{"formula": "HfTi2Ru2NiGa2Al", "sg": "#38", "xc": "rSCAN", "remark": "doubtful: it includes the strain energy of another functional's geometry", "ΔH_mix relative to Ti3Ru2NiGa2Al (Amm2) and Hf3Ru2NiGa2Al (Amm2) [meV/atom]": 13.40}